{"formula": "RuLa2Ca2", "sg": "No. 123", "xc": "PBEsol", "Poisson's ratio (Voigt–Reuss–Hill average)": 0.301, "longitudinal wave velocity of the polycrystalline aggregate [km s⁻¹]": 3.708, "S-wave velocity of the polycrystalline material [km s⁻¹]": 1.980, "θD from the mean sound velocity [K]": 203.2}
{"formula": "Ta3As", "sg": "Pm-3n", "xc": "PBEsol", "Poisson's ratio (Voigt–Reuss–Hill average)": 0.301, "longitudinal wave velocity of the polycrystalline aggregate [km s⁻¹]": 4.637, "S-wave velocity of the polycrystalline material [km s⁻¹]": 2.473, "θD from the mean sound velocity [K]": 322.5}
{"formula": "MgLaNiSi2", "sg": "I-4m2", "xc": "PBEsol", "Poisson's ratio (Voigt–Reuss–Hill average)": 0.236, "longitudinal wave velocity of the polycrystalline aggregate [km s⁻¹]": 5.993, "S-wave velocity of the polycrystalline material [km s⁻¹]": 3.524, "θD from the mean sound velocity [K]": 444.4}
{"formula": "Zr2NiP", "sg": "Amm2", "xc": "PBEsol", "Poisson's ratio (Voigt–Reuss–Hill average)": 0.278, "longitudinal wave velocity of the polycrystalline aggregate [km s⁻¹]": 6.343, "S-wave velocity of the polycrystalline material [km s⁻¹]": 3.518, "θD from the mean sound velocity [K]": 460.6}
{"formula": "InCuZr6", "sg": "No. 200", "xc": "PBEsol", "Poisson's ratio (Voigt–Reuss–Hill average)": 0.286, "longitudinal wave velocity of the polycrystalline aggregate [km s⁻¹]": 4.958, "S-wave velocity of the polycrystalline material [km s⁻¹]": 2.714, "θD from the mean sound velocity [K]": 329.4}
{"formula": "SnMoVTiS8", "sg": "No. 10", "xc": "rVV10", "Poisson's ratio (Voigt–Reuss–Hill average)": 0.253}
{"formula": "Ra2NaO6Br", "sg": "No. 225", "xc": "PBEsol", "Poisson's ratio (Voigt–Reuss–Hill average)": 0.270, "longitudinal wave velocity of the polycrystalline aggregate [km s⁻¹]": 4.407, "S-wave velocity of the polycrystalline material [km s⁻¹]": 2.473, "θD from the mean sound velocity [K]": 337.4}
{"formula": "CsCl-type CsI", "sg": "No. 221", "case": "at 1 GPa", "xc": "r2SCAN", "Poisson's ratio (Voigt–Reuss–Hill average)": 0.260, "longitudinal wave velocity of the polycrystalline aggregate [km s⁻¹]": 2.538, "S-wave velocity of the polycrystalline material [km s⁻¹]": 1.446, "θD from the mean sound velocity [K]": 133.7, "expt.": "CsI (CsCl structure, Pm-3m) at ambient pressure: Poisson's ratio = 0.268 (polycrystal, 298 K, Voigt-Reuss-Hill average of single-crystal constants, from single-crystal elastic constants), longitudinal speed of sound = 2.212 km/s (polycrystal, derived from elastic constants and density, VRH average), transverse speed of sound = 1.267 km/s (polycrystal, derived from elastic constants and density, VRH average); CsI (CsCl type, Pm-3m) at ambient pressure: Debye temperature = 116.4 K (286 K, from elastic constants, Hill average of single-crystal elastic constants, ultrasonic pulse)"}
{"formula": "RbCsSe", "sg": "No. 216", "xc": "BEEF-vdW", "Poisson's ratio (Voigt–Reuss–Hill average)": 0.318, "longitudinal wave velocity of the polycrystalline aggregate [km s⁻¹]": 2.380, "S-wave velocity of the polycrystalline material [km s⁻¹]": 1.228, "θD from the mean sound velocity [K]": 111.3}
{"formula": "ScIrCoGa", "sg": "F-43m", "xc": "HSE06", "Poisson's ratio (Voigt–Reuss–Hill average)": 0.254, "longitudinal wave velocity of the polycrystalline aggregate [km s⁻¹]": 5.570, "S-wave velocity of the polycrystalline material [km s⁻¹]": 3.200, "θD from the mean sound velocity [K]": 438.1}
{"formula": "RuY2Si", "sg": "No. 38", "xc": "PBEsol", "Poisson's ratio (Voigt–Reuss–Hill average)": 0.339, "longitudinal wave velocity of the polycrystalline aggregate [km s⁻¹]": 4.745, "S-wave velocity of the polycrystalline material [km s⁻¹]": 2.344, "θD from the mean sound velocity [K]": 283.1}
{"formula": "SnMoW6", "sg": "No. 200", "xc": "HSE06", "Poisson's ratio (Voigt–Reuss–Hill average)": 0.323, "longitudinal wave velocity of the polycrystalline aggregate [km s⁻¹]": 5.143, "S-wave velocity of the polycrystalline material [km s⁻¹]": 2.627, "θD from the mean sound velocity [K]": 345.4}
{"formula": "NiRhRuTa", "sg": "No. 47", "xc": "PBEsol", "Poisson's ratio (Voigt–Reuss–Hill average)": 0.286, "longitudinal wave velocity of the polycrystalline aggregate [km s⁻¹]": 5.847, "S-wave velocity of the polycrystalline material [km s⁻¹]": 3.199, "θD from the mean sound velocity [K]": 445.8}
{"formula": "AgTeF6", "sg": "No. 225", "xc": "HSE06", "Poisson's ratio (Voigt–Reuss–Hill average)": 0.376}
{"formula": "half-Heusler TiNiGe", "sg": "F-43m", "xc": "r2SCAN", "Poisson's ratio (Voigt–Reuss–Hill average)": 0.254, "longitudinal wave velocity of the polycrystalline aggregate [km s⁻¹]": 6.525, "S-wave velocity of the polycrystalline material [km s⁻¹]": 3.746, "θD from the mean sound velocity [K]": 504.6}
{"formula": "MgAgPdAu", "sg": "Pmmm", "xc": "PBEsol", "Poisson's ratio (Voigt–Reuss–Hill average)": 0.322, "longitudinal wave velocity of the polycrystalline aggregate [km s⁻¹]": 4.227, "S-wave velocity of the polycrystalline material [km s⁻¹]": 2.166, "θD from the mean sound velocity [K]": 286.6}
{"formula": "Cs3SO4Cl", "sg": "P-43m", "xc": "vdW-DF2", "Poisson's ratio (Voigt–Reuss–Hill average)": 0.329, "longitudinal wave velocity of the polycrystalline aggregate [km s⁻¹]": 3.396, "S-wave velocity of the polycrystalline material [km s⁻¹]": 1.714, "θD from the mean sound velocity [K]": 189.0}
{"formula": "CsPN2", "sg": "No. 227", "xc": "LDA", "Poisson's ratio (Voigt–Reuss–Hill average)": 0.209, "longitudinal wave velocity of the polycrystalline aggregate [km s⁻¹]": 7.828, "S-wave velocity of the polycrystalline material [km s⁻¹]": 4.750, "θD from the mean sound velocity [K]": 656.7}
{"formula": "RhMnTiGe", "sg": "No. 216", "xc": "PBEsol", "Poisson's ratio (Voigt–Reuss–Hill average)": 0.297, "longitudinal wave velocity of the polycrystalline aggregate [km s⁻¹]": 6.464, "S-wave velocity of the polycrystalline material [km s⁻¹]": 3.475, "θD from the mean sound velocity [K]": 491.4}
{"formula": "ZrK2TeO6", "sg": "No. 225", "xc": "LDA+U", "Poisson's ratio (Voigt–Reuss–Hill average)": 0.233, "longitudinal wave velocity of the polycrystalline aggregate [km s⁻¹]": 7.992, "S-wave velocity of the polycrystalline material [km s⁻¹]": 4.718, "θD from the mean sound velocity [K]": 668.6}
{"formula": "PbMg6O8", "sg": "No. 225", "xc": "PBEsol", "Poisson's ratio (Voigt–Reuss–Hill average)": 0.223, "longitudinal wave velocity of the polycrystalline aggregate [km s⁻¹]": 6.902, "S-wave velocity of the polycrystalline material [km s⁻¹]": 4.121, "θD from the mean sound velocity [K]": 616.1}
{"formula": "Pb6SiO8", "sg": "No. 216", "xc": "MACE-MPA-0+D3(BJ) (machine-learned potential)", "Poisson's ratio (Voigt–Reuss–Hill average)": 0.276, "longitudinal wave velocity of the polycrystalline aggregate [km s⁻¹]": 2.823, "S-wave velocity of the polycrystalline material [km s⁻¹]": 1.571, "θD from the mean sound velocity [K]": 191.5}
{"formula": "inverse perovskite SnSr3O", "xc": "PBEsol", "Poisson's ratio (Voigt–Reuss–Hill average)": 0.185, "longitudinal wave velocity of the polycrystalline aggregate [km s⁻¹]": 4.492, "S-wave velocity of the polycrystalline material [km s⁻¹]": 2.793, "θD from the mean sound velocity [K]": 307.4}
{"formula": "AgPdLaCa", "sg": "No. 38", "xc": "PBEsol", "Poisson's ratio (Voigt–Reuss–Hill average)": 0.341, "longitudinal wave velocity of the polycrystalline aggregate [km s⁻¹]": 3.572, "S-wave velocity of the polycrystalline material [km s⁻¹]": 1.754, "θD from the mean sound velocity [K]": 200.5}